DFT results

Task: estimate the optB88-vdW//rev-vdW-DF2 result for Ni* on Si-terminated NiSi2(111) with CH3* preadsorbed at a coverage of 5.2 nm⁻² (in-plane cell area 1.15 nm²) (remark: the same calculation in rev-vdW-DF2 missed its lab check on clean surfaces).
Answer: formation energy relative to Ni(s) -0.37 eV and coverage-induced change in adsorption energy from the clean surface (positive if weaker) -0.14 eV

Q: What does r2SCAN ΔSCF on r2SCAN+rVV10 geometries give for a surface Ta atom (bonded to 3 N, and to O of the adsorbate; level with the adsorbate-free surface's top heavy atom) beside reacted MeOH (split into CH3O (on Ta) and H (on Ta)) on bare θ-TaN(0001), ending in Ta (surface concentration Γ = 1.12 nm⁻²) (remark: its lab check passed, but had no case like this; the surface is metastable, as it has a lower form; its calibration, in a metal, may not carry over; other products may be lower)?
A: The Ta 4f7/2 binding energy (referenced to the Fermi level, calibrated to one measured line) is 22.89 eV.

Task: estimate the harmonic transition-state theory on RPBE//rev-vdW-DF2 result for acac* + H2O2* → Hacac* + OOH* on Cu(111) (Hacac: acetylacetone (enol), acac: acetylacetonate) (remark: a lower minimum lies just before the saddle).
Answer: log10 of the forward rate constant in site⁻¹ s⁻¹ at 200 °C and unit coverages 10.9, log10 of the forward rate constant in site⁻¹ s⁻¹ at 300 °C and unit coverages 10.7 and log10 of the forward rate constant in site⁻¹ s⁻¹ at 400 °C and unit coverages 10.7

Q: What does r2SCAN+rVV10 on r2SCAN geometries give for one impact of a neutral 25 eV Ar atom on Si(111)-H (one H per top Si atom) with F substituted for H at 7.8 nm⁻² (normal incidence, impact parameter 1.72 Å to F (1.6 Å above the top) and 1.72 Å to Si (at the top), slab at 0 K, at the instant of peak force on the projectile) (remark: not checked against measurements; one trajectory, not a mean)?
A: The E_pot relative to the resting slab plus the isolated projectile is 13.86 eV.

Q: What does transition-state theory on PBEsol with r2SCAN+rVV10's prefactor give for a single Bi adatom on 1L-WSe2 (remark: the same calculation in r2SCAN+rVV10 missed its lab check on barriers; a closer site of lower spin may have been missed; only a scale, as the barrier is under 3 kT)?
A: The single-path hopping rate in the most favorable direction at 25 °C is 6.6e+10 s⁻¹, the single-path hopping rate in the most favorable direction at 100 °C is 9e+10 s⁻¹, the single-path hopping rate in the most favorable direction at 250 °C is 1.3e+11 s⁻¹ and the single-path hopping rate in the most favorable direction at 400 °C is 1.5e+11 s⁻¹.

Q: What does r2SCAN on HSE06 geometries give for a tin-on-phosphorus substitution in cubic gallium phosphide (charge +1, spin 1, about C3v symmetry, nucleus: Ga with 3 P at 2.35 Å and 1 Sn at 2.53 Å, 2.53 Å from the atom with the most spin) (remark: the ground state is unsure)?
A: The site spin magnetisation (Voronoi-cell integration) is -0.004 electrons.

Q: What does optB88-vdW//rev-vdW-DF2 give for the reaction cyclo[CH(SiI)CHCHCHCH]* → (Cp)* + SiI* on Si-terminated Mo5Si3(110) (remark: not checked against measurements; a bond is so stretched that an adsorbate may be little more than its pieces)?
A: The energy change of the surface reaction, each species adsorbed on its own is 0.21 eV.

Task: estimate the r2SCAN with half a core hole result for an O atom (of a hydroxyl; neighbours In at 2.26 Å (which has 5 O), In at 2.27 Å (6 O), In at 2.37 Å (6 O); H at 0.978 Å; 0.98 Å from the defect) at interstitial H (charge +1; as a hydroxyl; nearest metals In at 2.6 Å, In at 2.7 Å, In at 2.7 Å, In at 2.8 Å and In at 2.9 Å) in amorphous In-Zn oxide (In:Zn = 1:1) (1 eV broadening, energy scale calibrated to ZnO's measured peak) (remark: not checked against measurements; a learned potential made the glass).
Answer: O K-edge XANES peak height (absolute cross section, peak 1 of 2) 1.01 Mb and cross section at the 2nd of 2 maxima in the O K-edge NEXAFS 1.19 Mb

Task: estimate the DFT-r2SCAN result for a palladium-on-lanthanum substitution in cubic lanthana (Wyckoff 8a site, 6-fold coordinated by O, mean neighbour distance 2.45 Å) (remark: the spin is unsure).
Answer: unpaired-spin count for q = +2 1, unpaired-spin count for q = +1 0.0, unpaired-spin count for q = 0 1, unpaired-spin count for q = -2 1, unpaired-spin count for q = -3 0.0 and on-site magnetic moment of Pd in the +2 charge state, integrated over the PAW sphere 0.30 Bohr magnetons

Q: What does r2SCAN+rVV10 give for wurtzite ZnO with Na on 25% of the cation sites and B on 25% of the cation sites (stress-free, one quasi-random Zn24Na12B12O48 cell) (remark: not checked against measurements)?
A: The static dielectric constant in the c-plane, strain-clamped is 9.44 and the εzz (static, z ∥ c) at constant strain is 8.28.

Task: estimate the RPBE result for Ni at the Σ13 (510)[001] STGB in bcc Mo (0.76 nm² per solute atom) (remark: only its sign in r2SCAN was checked against measurements).
Answer: Rice-Wang change in work of separation per solute atom, solute at its most stable site on either fracture surface (negative if embrittling) -0.27 eV

Task: estimate the DFT-r2SCAN result for an In atom (neighbours O at 2.01, 2.12, 2.12, 2.27 and 2.31 Å; nearest metal Zn at 3.01 Å; 2.61 Å from the defect) at an O vacancy (charge +2; the missing O was bonded to 3 In and 1 Ga; nearest metals Ga at 2.3 Å, In at 2.6 Å, In at 2.6 Å, In at 2.6 Å and Zn at 2.7 Å) in amorphous In-Ga-Zn oxide (In:Ga:Zn = 4:1:1) (remark: such values missed their lab check, which had only other elements; a learned potential made the glass; the sign means little, as η is near 1).
Answer: ¹¹⁵In C_Q -366 MHz and asymmetry parameter η of the electric field gradient tensor 0.94

Q: What does PBE0-D3(BJ)//ωB97X-D3(BJ) give for the gas-phase dissociative electron attachment e⁻ + V(NtBu)Br3 → V(NtBu)Br2 + Br⁻ (remark: not checked against measurements; the double hybrid and the other functionals disagree)?
A: The thermochemical threshold at 0 K is -0.43 eV.

Task: estimate the r2SCAN ΔSCF on r2SCAN+rVV10 geometries result for a C atom (in a molecule with no bond to the surface; bonded to 2 H and 2 C; one of 2 alike) of intact adsorbed BuOH on silylated SiO2 (α-cristobalite, (101) face) with 2.4 –OSi(CH₃)₃ and 2.4 residual OH per nm² (surface concentration Γ = 0.61 nm⁻²) (remark: its lab check passed, but had no case like this; one of several forms of this termination).
Answer: EB(C 1s) (adsorbate-free surface E_vac = 0, calibrated to one experimental line) 289.40 eV

Q: What does r2SCAN ΔSCF give for an In atom (with a share of the trapped electrons; neighbours O at 2.07, 2.18, 2.41, 2.46 and 2.55 Å; nearest metal In at 2.94 Å; 3.82 Å from the defect) at interstitial H (charge -1; as a hydroxyl; nearest metals Zn at 2.5 Å, Zn at 2.5 Å, Zn at 2.5 Å, Zn at 2.8 Å and Ga at 3.2 Å) in amorphous In-Ga-Zn oxide (In:Ga:Zn = 1:1:4) (remark: not checked against measurements; a learned potential made the glass; it may ionize in a larger cell; metals trap two of the electrons, and in HSE06 such forms are almost never as stable as charge +1; without the cell's charged background, about 0.2 eV higher per unit of positive charge)?
A: The core-electron binding energy shift ΔCEBE of In 3d from the In mean in the defect-free film is -0.66 eV.

Q: What does DFT-HSE06 give for a manganese-on-gallium substitution in InGaZnO4 (IGZO) in P2/m, monoclinic (Ga and Zn ordered in rows, charge -1, spin 5/2, about Cs symmetry, nucleus: In with 6 O at 2.15 to 2.22 Å, 3.63 Å from the atom with the most spin, mean of 2 alike)?
A: The quadrupolar coupling constant CQ of ¹¹⁵In is 164 MHz, the ηQ is 0.57, the site spin magnetisation (Voronoi-cell integration) is 0.002 electrons, the atomic s spin population ρs (PAW sphere) is 0.002 electrons and the net p-electron spin within the atom's projector augmented-wave sphere is 0.001 electrons.

Q: What does harmonic transition-state theory on RPBE//rev-vdW-DF2 give for the reaction CoCl2* + Si* → CoCl* + SiCl* on Co/Si-terminated CoSi(100) precovered with 13.7 Si per nm² (1.17 nm² cell) (remark: it may split as it lands; the surface itself rearranges; the barrier may be too high, as the path starts above the reactants' lowest state; a lower path, on which other bonds change too, may exist; the path may rise further; the barrier may be too low, as DFT didn't follow the whole path; only an estimate, as no saddle converged)?
A: The log10 of the forward rate constant in site⁻¹ s⁻¹ at 200 °C and unit coverages is 2.6, the log10 of the forward rate constant in site⁻¹ s⁻¹ at 300 °C and unit coverages is 4.5 and the log10 of the forward rate constant in site⁻¹ s⁻¹ at 400 °C and unit coverages is 5.8.

Task: estimate the r2SCAN with semicore states result for a Ga atom (bonded to 4 O at 1.81 to 1.91 Å) in amorphous gallium zinc oxide with an atomic Ga:Zn ratio of 2:1 (defect-free quenched configuration #8) (remark: such values missed their lab check; a learned potential made the glass).
Answer: ⁷¹Ga C_Q 20.1 MHz

Q: What does r2SCAN+rVV10 give for wurtzite-structure AlN containing 25 at.% beryllium and 25 at.% silicon relative to total cations (unstressed, one Al24Be12Si12N48 SQS, uniform polarity inversion across the flat-layer hexagonal state)?
A: The average relative displacement of anions and cations on polarization reversal is 1.167 Å and the average dynamical charge per anion along the switching path is -2.96 e.

Q: What does r2SCAN+rVV10 give for a 5-atom Re cluster on Ag(111) (lowest form found, unreacted with the surface) (remark: this method missed its lab check; rests on an intact structure that is metastable against reacting with the surface)?
A: The Eb/n relative to isolated adatoms (positive = attractive) is 2.73 eV, the dissociation energy for loss of one atom as an isolated adatom is 3.59 eV, the E_f/atom, referenced to the bulk metal is 3.02 eV, the binding energy per atom relative to free atoms (positive = bound) is 4.94 eV and the dissociation energy into adsorbed 3-atom and 2-atom clusters is 4.72 eV.

Q: What does ωB97M-V/C-PCM//B3LYP-D4 give for the aqueous cleavage of the Si-H bond of Si(OSiH3)2(SiH3)-H (a cluster model of silicon's native oxide) by HF2⁻ (3 further explicit waters, etchant at 1 mol/L, associative path) (remark: this method missed its lab check)?
A: The G_rel of the Si–F bond-forming, H-transfer transition state TS1 (25 °C, zero at separated reactants) is 51.6 kJ/mol, the ΔG(INT) vs. separated reactants (adduct, 25 °C) is 29.6 kJ/mol and the ΔG(TS2, Si–H cleavage + H transfer) vs. separated reactants at 25 °C is 62.9 kJ/mol.

Task: estimate the harmonic transition-state theory on optB88-vdW//rev-vdW-DF2 result for the reaction CO2* → CO* + O* on Al/Cu-terminated η2-CuAl(001) (axes b < c < a) (remark: the same calculation in rev-vdW-DF2 missed its lab check on barriers).
Answer: log₁₀ of the forward rate constant kf (s⁻¹) at 200 °C 5.0, log₁₀ of the forward rate constant kf (s⁻¹) at 300 °C 6.5, log₁₀ of the forward rate constant kf (s⁻¹) at 400 °C 7.6, log10 kb (s⁻¹ per site, unit coverages) at 300 °C 6.0 and log10 of the reaction probability per incident gas molecule at 300 °C 0.0

Task: estimate the rev-vdW-DF2 result for HI on Ir(111) with 2.9 preadsorbed PF3 per nm² (in-plane cell area 1.03 nm²).
Answer: adsorbate net charge from Bader charge analysis 0.28 e, adsorbate-induced work function change -0.53 eV and maximum harmonic vibrational wavenumber of the adsorbate 2028 cm⁻¹

Q: What does HISS give for V_O–S complex near the a-Al2O3/a-InGaZn4O7 interface (d_int = 0.2 Å (in a-Al2O3, from interface #1)) (remark: one site in one model; the passivant doesn't stay bonded at the defect; includes a wider rearrangement of the stack; the same calculation in HSE06 missed its lab check)?
A: The thermodynamic charge-state transition energy (+6/0) measured from the valence band top of amorphous InGaZn4O7 is 1.91 eV.